Calculated properties

tetragonal ordered Ta0.5Nb0.5C (space group P4/mmm) was studied in DFT-PBEsol, where its softest optical mode frequency at q = 0 (negative if unstable) equals 180.7 cm-1. rhombohedral RuCoSi4 (space group R-3m) was studied in PET-OMat-S (machine-learned potential), where its softest optical mode frequency at q = 0 (negative if unstable) equals 118.1 cm-1. orthorhombic HfSi2O6 (space group C222) (at the lattice parameters of TiSi2O6) was studied in DFT-PBEsol, where its softest optical mode frequency at q = 0 (negative if unstable) equals -141.8 cm-1, its average high-frequency dielectric constant equals 2.545 and its directionally averaged long-wavelength refractive index equals 1.595. Within DFT (LDA), orthorhombic CsCuSe2 (space group Cmcm) is found to have a softest optical mode frequency at q = 0 (negative if unstable) of -31.06 cm-1. Within DFT (r2SCAN), beta-HGaO2 (space group Pmn2_1) is found to have a softest optical mode frequency at q = 0 (negative if unstable) of 158.0 cm-1, an average high-frequency dielectric constant of 3.644 and a directionally averaged long-wavelength refractive index of 1.909. As measured, HGaO2 (Pnma) has a refractive index of 1.827 (at 589 nm). B20 RuGe was studied in DFT-PBE, where its softest optical mode frequency at q = 0 (negative if unstable) equals 114.0 cm-1. BiSbS3 (space group R3m) (on the lattice of BiSbSe3) was studied in PBE+D3, where its softest optical mode frequency at q = 0 (negative if unstable) equals 37.50 cm-1. ZrO2 (space group Pca21) (+2% biaxial strain in the (100) plane) was studied in DFT-PBEsol, where its softest optical mode frequency at q = 0 (negative if unstable) equals 116.7 cm-1, its average high-frequency dielectric constant equals 5.546 and its directionally averaged long-wavelength refractive index equals 2.355. Experimentally, unstrained ZrO2 (phase not stated) has an electronic permittivity of 4.8 (from refractive index squared) and a refractive index of 2.2 (at 633 nm). L12 Fe3Pt (space group Pm-3m) (+1% biaxial strain in the (001) plane) was studied in CHGNet 0.3.0 (machine-learned potential), where its softest optical mode frequency at q = 0 (negative if unstable) equals -46.40 cm-1. Within PET-OMat-S (machine-learned potential), orthorhombic ordered Ge0.5Si0.5O2 (space group Cmmm) (biaxial ε∥ = +1.5%, (001) plane) is found to have a softest optical mode frequency at q = 0 (negative if unstable) of 179.8 cm-1. Within DFT-PBEsol, tetragonal HfZrN2F2 (space group P-4m2) (uniaxial [110] strain of +3%) is found to have a softest optical mode frequency at q = 0 (negative if unstable) of 87.78 cm-1 and an average high-frequency dielectric constant of 6.490. GeTaCSn (space group P3m1) was studied in SevenNet-l3i5 (machine-learned potential), where its softest optical mode frequency at q = 0 (negative if unstable) equals 55.05 cm-1. A sheet of InGaSe2 was studied in DFT-PBE, where its softest optical mode frequency at q = 0 (negative if unstable) equals 44.48 cm-1. Within SevenNet-l3i5 (machine-learned potential), orthorhombic HfZr2TaMo2 (space group Imm2) is found to have a softest optical mode frequency at q = 0 (negative if unstable) of 81.41 cm-1. monoclinic CdZnSi2O6 (space group C2/c) was studied in SevenNet-0 (machine-learned potential), where its softest optical mode frequency at q = 0 (negative if unstable) equals 61.37 cm-1. Within DFT-PBEsol, tetragonal ordered Ca0.5Sr0.5O2 (space group I422) (uniaxial [001] strain of +3%) is found to have a softest optical mode frequency at q = 0 (negative if unstable) of 148.3 cm-1. Within SevenNet-l3i5+D3(BJ) (machine-learned potential), Ba2Zr2Ti3O12 (space group R-3) is found to have a softest optical mode frequency at q = 0 (negative if unstable) of 88.07 cm-1. Within PET-MAD-S 1.6 (machine-learned potential), cubic Li2PdGa (space group F-43m) is found to have a softest optical mode frequency at q = 0 (negative if unstable) of 151.2 cm-1. Within DFT-PBEsol, orthorhombic LaScAl2O6 (space group Imm2) is found to have a softest optical mode frequency at q = 0 (negative if unstable) of -124.0 cm-1, an average high-frequency dielectric constant of 4.622 and a directionally averaged long-wavelength refractive index of 2.150. GaAlAsSb (space group R3m) was studied in DFT-PBEsol, where its softest optical mode frequency at q = 0 (negative if unstable) equals 53.03 cm-1. rhombohedral NaYAsBr (space group R3m) (biaxial ε∥ = -2%, (0001) plane) was studied in PET-OMAD-S (machine-learned potential), where its softest optical mode frequency at q = 0 (negative if unstable) equals 77.71 cm-1. Within PET-OMAD-S+D3(BJ) (machine-learned potential), monoclinic silicon disulfide (space group P2_1/c) is found to have a softest optical mode frequency at q = 0 (negative if unstable) of 88.33 cm-1. trigonal ordered Cd0.5Zn0.5O (space group P3m1) ((0001)-plane biaxial strain: +1.5%, cell clamped out of plane) was studied in DFT-PBE, where its softest optical mode frequency at q = 0 (negative if unstable) equals 72.00 cm-1. wurtzite aluminum antimonide was studied in r2SCAN+rVV10, where its softest optical mode frequency at q = 0 (negative if unstable) equals 48.49 cm-1.